Computed values

r2SCAN+U+rVV10 gives Mn3Ag2Br8 (R-3m) an electric field gradient (EFG) Vzz at silver nuclei of -3.13 ×10²¹ V/m², an EFG asymmetry parameter η at the Ag site of 0.00, an electric field gradient (EFG) Vzz at manganese nuclei of 0.183 ×10²¹ V/m², an EFG asymmetry parameter η at the Mn site of 0.80, a magnitude of the Mn quadrupole coupling constant of 1.46 MHz and a position of the highest-frequency peak in the manganese NQR spectrum of 0.400 MHz. r2SCAN gives OsBaTeO6 (P312) an electric field gradient (EFG) Vzz at oxygen nuclei of 9.04 ×10²¹ V/m², an EFG asymmetry parameter η at the O site of 0.87, a magnitude of the O quadrupole coupling constant of 5.59 MHz and a position of the highest-frequency peak in the oxygen NQR spectrum of 1.51 MHz. r2SCAN predicts that LaTa2Ir2 (I4/mmm) has an electric field gradient (EFG) Vzz at lanthanum nuclei of 4.11 ×10²¹ V/m², an EFG asymmetry parameter η at the La site of 0.00, a magnitude of the La quadrupole coupling constant of 20.5 MHz, a position of the highest-frequency peak in the lanthanum NQR spectrum of 4.39 MHz, an electric field gradient (EFG) Vzz at tantalum nuclei of 16.6 ×10²¹ V/m² and an EFG asymmetry parameter η at the Ta site of 0.00. r2SCAN+rVV10 predicts that AuPtBa2As2 (P-6m2) has an electric field gradient (EFG) Vzz at barium nuclei of -5.86 ×10²¹ V/m², an EFG asymmetry parameter η at the Ba site of 0.00, a magnitude of the Ba quadrupole coupling constant of 33.4 MHz and a position of the highest-frequency peak in the barium NQR spectrum of 16.7 MHz. r2SCAN+rVV10 gives Ba2ZnSnN (P21/m) an electric field gradient (EFG) Vzz at nitrogen nuclei of 1.74 ×10²¹ V/m², an EFG asymmetry parameter η at the N site of 0.27, a magnitude of the N quadrupole coupling constant of 0.859 MHz and a position of the highest-frequency peak in the nitrogen NQR spectrum of 0.702 MHz. r2SCAN gives Ga3InCa3 (C2/m) an electric field gradient (EFG) Vzz at indium nuclei of 5.62 ×10²¹ V/m², an EFG asymmetry parameter η at the In site of 0.81, a magnitude of the In quadrupole coupling constant of 105 MHz and a position of the highest-frequency peak in the indium NQR spectrum of 16.5 MHz. r2SCAN gives Ba2Zn2GeSi (P4mm) an electric field gradient (EFG) Vzz at zinc nuclei of -1.67 ×10²¹ V/m², an EFG asymmetry parameter η at the Zn site of 0.63, a magnitude of the Zn quadrupole coupling constant of 4.92 MHz, a position of the highest-frequency peak in the zinc NQR spectrum of 1.38 MHz, an electric field gradient (EFG) Vzz at germanium nuclei of 0.35 ×10²¹ V/m² and an EFG asymmetry parameter η at the Ge site of 0.00. r2SCAN+rVV10 predicts that CuKP2Se5 (P21/c) has an electric field gradient (EFG) Vzz at potassium nuclei of -0.69 ×10²¹ V/m², an EFG asymmetry parameter η at the K site of 0.43, a magnitude of the K quadrupole coupling constant of 1.00 MHz, a position of the highest-frequency peak in the potassium NQR spectrum of 0.516 MHz, an electric field gradient (EFG) Vzz at copper nuclei of 1.72 ×10²¹ V/m² and an EFG asymmetry parameter η at the Cu site of 0.92. r2SCAN gives Ir2RuLa4 (C2/m) an electric field gradient (EFG) Vzz at ruthenium nuclei of -8.94 ×10²¹ V/m², an EFG asymmetry parameter η at the Ru site of 0.66, a magnitude of the Ru quadrupole coupling constant of 99.5 MHz and a position of the highest-frequency peak in the ruthenium NQR spectrum of 27.8 MHz. r2SCAN+rVV10 gives C12H23PSe (P-1) an electric field gradient (EFG) Vzz at phosphorus nuclei of 1.79 ×10²¹ V/m², an EFG asymmetry parameter η at the P site of 0.49, an electric field gradient (EFG) Vzz at selenium nuclei of 49.3 ×10²¹ V/m² and an EFG asymmetry parameter η at the Se site of 0.07. r2SCAN gives Ga3CuV12 (Pmmm) an electric field gradient (EFG) Vzz at copper nuclei of 1.14 ×10²¹ V/m², an EFG asymmetry parameter η at the Cu site of 0.80, a magnitude of the Cu quadrupole coupling constant of 6.04 MHz and a position of the highest-frequency peak in the copper NQR spectrum of 3.33 MHz. r2SCAN gives AgNa5F6 (C2/m) an electric field gradient (EFG) Vzz at silver nuclei of 0.98 ×10²¹ V/m² and an EFG asymmetry parameter η at the Ag site of 0.48. r2SCAN gives Na3K2P3O10 (C2/c) an electric field gradient (EFG) Vzz at potassium nuclei of 3.15 ×10²¹ V/m², an EFG asymmetry parameter η at the K site of 0.20, a magnitude of the K quadrupole coupling constant of 4.59 MHz and a position of the highest-frequency peak in the potassium NQR spectrum of 2.31 MHz. r2SCAN gives MgSc8C5 (C2/m) an electric field gradient (EFG) Vzz at magnesium nuclei of 1.02 ×10²¹ V/m², an EFG asymmetry parameter η at the Mg site of 0.88, a magnitude of the Mg quadrupole coupling constant of 4.89 MHz and a position of the highest-frequency peak in the magnesium NQR spectrum of 1.32 MHz. r2SCAN gives ordered Au2Ga0.5Al0.5 (P21/c) an electric field gradient (EFG) Vzz at gallium nuclei of -9.46 ×10²¹ V/m², an EFG asymmetry parameter η at the Ga site of 0.68, a magnitude of the Ga quadrupole coupling constant of 39.1 MHz, a position of the highest-frequency peak in the gallium NQR spectrum of 21.0 MHz, an electric field gradient (EFG) Vzz at aluminum nuclei of 2.71 ×10²¹ V/m² and an EFG asymmetry parameter η at the Al site of 0.79. r2SCAN+rVV10 gives KRhH2F8 (P-1) an electric field gradient (EFG) Vzz at hydrogen nuclei of 3.73 ×10²¹ V/m², an EFG asymmetry parameter η at the H site of 0.01, a magnitude of the H quadrupole coupling constant of 0.258 MHz and a position of the highest-frequency peak in the hydrogen NQR spectrum of 0.194 MHz. r2SCAN+rVV10 predicts that SnSbAs (Imm2) has an electric field gradient (EFG) Vzz at tin nuclei of -2.77 ×10²¹ V/m², an EFG asymmetry parameter η at the Sn site of 0.30, an electric field gradient (EFG) Vzz at arsenic nuclei of -7.86 ×10²¹ V/m², an EFG asymmetry parameter η at the As site of 0.22, a magnitude of the As quadrupole coupling constant of 59.1 MHz and a position of the highest-frequency peak in the arsenic NQR spectrum of 29.8 MHz. r2SCAN gives Mg6LaGe2 (P4/mmm) an electric field gradient (EFG) Vzz at lanthanum nuclei of 3.97 ×10²¹ V/m², an EFG asymmetry parameter η at the La site of 0.00, a magnitude of the La quadrupole coupling constant of 19.8 MHz, a position of the highest-frequency peak in the lanthanum NQR spectrum of 4.23 MHz, an electric field gradient (EFG) Vzz at germanium nuclei of 9.16 ×10²¹ V/m² and an EFG asymmetry parameter η at the Ge site of 0.00. r2SCAN gives CuRhFe (P4/nmm) an electric field gradient (EFG) Vzz at iron nuclei of -0.33 ×10²¹ V/m², an EFG asymmetry parameter η at the Fe site of 0.00, an electric field gradient (EFG) Vzz at rhodium nuclei of 4.15 ×10²¹ V/m², an EFG asymmetry parameter η at the Rh site of 0.00, an electric field gradient (EFG) Vzz at copper nuclei of 0.49 ×10²¹ V/m² and an EFG asymmetry parameter η at the Cu site of 0.00. r2SCAN predicts that calcium hexafluorotitanate (CaTiF6) (C2/m) has an electric field gradient (EFG) Vzz at calcium nuclei of 0.029 ×10²¹ V/m², an EFG asymmetry parameter η at the Ca site of 0.97, a magnitude of the Ca quadrupole coupling constant of 0.029 MHz, a position of the highest-frequency peak in the calcium NQR spectrum of 0.006 MHz, an electric field gradient (EFG) Vzz at titanium nuclei of -0.022 ×10²¹ V/m² and an EFG asymmetry parameter η at the Ti site of 0.59. r2SCAN gives Y2Cu3AuGe4 (P-4m2) an electric field gradient (EFG) Vzz at yttrium nuclei of 2.54 ×10²¹ V/m² and an EFG asymmetry parameter η at the Y site of 0.29. r2SCAN+rVV10 predicts that YLaCl6 (R-3) has an electric field gradient (EFG) Vzz at chlorine nuclei of 5.31 ×10²¹ V/m², an EFG asymmetry parameter η at the Cl site of 0.35, a magnitude of the Cl quadrupole coupling constant of 10.5 MHz and a position of the highest-frequency peak in the chlorine NQR spectrum of 5.35 MHz. r2SCAN gives Zn9Ni6LaCa2 (P6/mmm) an electric field gradient (EFG) Vzz at calcium nuclei of -0.90 ×10²¹ V/m², an EFG asymmetry parameter η at the Ca site of 0.00, a magnitude of the Ca quadrupole coupling constant of 0.889 MHz, a position of the highest-frequency peak in the calcium NQR spectrum of 0.191 MHz, an electric field gradient (EFG) Vzz at lanthanum nuclei of 2.07 ×10²¹ V/m² and an EFG asymmetry parameter η at the La site of 0.00. r2SCAN gives CrYOSe2 (C2/m) an electric field gradient (EFG) Vzz at yttrium nuclei of 9.53 ×10²¹ V/m², an EFG asymmetry parameter η at the Y site of 0.18, an electric field gradient (EFG) Vzz at oxygen nuclei of 3.44 ×10²¹ V/m², an EFG asymmetry parameter η at the O site of 0.07, a magnitude of the O quadrupole coupling constant of 2.13 MHz and a position of the highest-frequency peak in the oxygen NQR spectrum of 0.638 MHz. r2SCAN gives Ca6IrPt (P-31c) an electric field gradient (EFG) Vzz at calcium nuclei of -3.74 ×10²¹ V/m², an EFG asymmetry parameter η at the Ca site of 0.23, a magnitude of the Ca quadrupole coupling constant of 3.69 MHz and a position of the highest-frequency peak in the calcium NQR spectrum of 0.787 MHz. r2SCAN gives Zr4CaS8 (C2/m) an electric field gradient (EFG) Vzz at calcium nuclei of -2.40 ×10²¹ V/m², an EFG asymmetry parameter η at the Ca site of 0.15, a magnitude of the Ca quadrupole coupling constant of 2.37 MHz and a position of the highest-frequency peak in the calcium NQR spectrum of 0.507 MHz. r2SCAN predicts that MoCaN2 (P63/mmc) has an electric field gradient (EFG) Vzz at calcium nuclei of -4.11 ×10²¹ V/m², an EFG asymmetry parameter η at the Ca site of 0.00, a magnitude of the Ca quadrupole coupling constant of 4.06 MHz, a position of the highest-frequency peak in the calcium NQR spectrum of 0.870 MHz, an electric field gradient (EFG) Vzz at molybdenum nuclei of -5.02 ×10²¹ V/m² and an EFG asymmetry parameter η at the Mo site of 0.00. r2SCAN+rVV10 gives SnCeLi2Cl8 (P-1) an electric field gradient (EFG) Vzz at lithium nuclei of 0.075 ×10²¹ V/m², an EFG asymmetry parameter η at the Li site of 0.52, a magnitude of the Li quadrupole coupling constant of 0.073 MHz, a position of the highest-frequency peak in the lithium NQR spectrum of 0.038 MHz, an electric field gradient (EFG) Vzz at tin nuclei of -8.07 ×10²¹ V/m² and an EFG asymmetry parameter η at the Sn site of 0.81. r2SCAN predicts that TaNb2Zn (P4/mmm) has an electric field gradient (EFG) Vzz at tantalum nuclei of 8.84 ×10²¹ V/m², an EFG asymmetry parameter η at the Ta site of 0.00, a magnitude of the Ta quadrupole coupling constant of 678 MHz, a position of the highest-frequency peak in the tantalum NQR spectrum of 145 MHz, an electric field gradient (EFG) Vzz at niobium nuclei of 4.65 ×10²¹ V/m² and an EFG asymmetry parameter η at the Nb site of 0.00. r2SCAN gives Y2RuIn3 (P63/mmc) an electric field gradient (EFG) Vzz at yttrium nuclei of 4.70 ×10²¹ V/m², an EFG asymmetry parameter η at the Y site of 0.00, an electric field gradient (EFG) Vzz at ruthenium nuclei of 1.29 ×10²¹ V/m², an EFG asymmetry parameter η at the Ru site of 0.00, a magnitude of the Ru quadrupole coupling constant of 14.3 MHz and a position of the highest-frequency peak in the ruthenium NQR spectrum of 4.30 MHz. r2SCAN predicts that Ir2RhV (Amm2) has an electric field gradient (EFG) Vzz at rhodium nuclei of -3.55 ×10²¹ V/m² and an EFG asymmetry parameter η at the Rh site of 0.62. r2SCAN+U+rVV10 predicts that MnAg3Cl7 (Cm) has an electric field gradient (EFG) Vzz at manganese nuclei of -0.64 ×10²¹ V/m², an EFG asymmetry parameter η at the Mn site of 0.68, a magnitude of the Mn quadrupole coupling constant of 5.12 MHz and a position of the highest-frequency peak in the manganese NQR spectrum of 1.43 MHz.